Simulation summary

DFT-r2SCAN run on monoclinic ZrO2 [#14], Zr-site Ti next to an O vacancy (TiZr–VO), charge +2, on the O site with 3 Zr at 2.05 to 2.16 Å, atom: Zr with 6 O at 2.04 to 2.23 Å, 2.3 Å from the defect finished: ground-state q_Bader(Zr) = 2.64 e, Zr Bader charge variation ΔQ with respect to the perfect lattice = -0.02 e